DFT results

Formula & System & Theory & avg. NN distance rNN [Å] & Height difference Δz between the highest and lowest atoms [Å] & Substituent–host nearest-neighbor distance in the film [Å] \\
\hline
Sn & (100) film, ~9 Å thick, outermost Sn replaced by Al & PBEsol & 2.906 & 4.902 & 2.911 \\